DFT results

We ran r2SCAN meta-GGA on N substituting for Si at the NiSi2(110)/Si(110) interface (2D concentration of 1.59×10¹⁴ atoms per cm²) (remark: another sort of site lies lower; a lone dopant may differ; an idealized interface; this method failed its lab check) and found that its segregation energy (from the interior of Si) is -1.17 eV, its segregation energy (from the interior of NiSi2) is -1.55 eV, its partition energy (inside NiSi2 less inside Si) is 0.38 eV and its shift of the electron barrier (doped less clean) is 0.19 eV.

When the Cd0.375Zn0.625Se/Zn0.8125Hg0.1875Se interface grown on GaAs(001) is calculated with HSE06+SOC, the electron barrier from the first layer into the second is -0.072 eV, the hole barrier from the first layer into the second is -0.090 eV, the calculated first layer's gap is 1.821 eV and the calculated second layer's gap is 1.659 eV.

When Cu3Au(111)/B-type pentoxide-type Ta2O5(111) is calculated with r²SCAN+rVV10, the spacing is 1.89 Å.

When an YAg(110)/MnBi(10-10) junction is calculated with r²SCAN+rVV10, the work of separation is 1.82 J/m², the shortest distance across is 2.88 Å and the contact potential is -0.96 eV.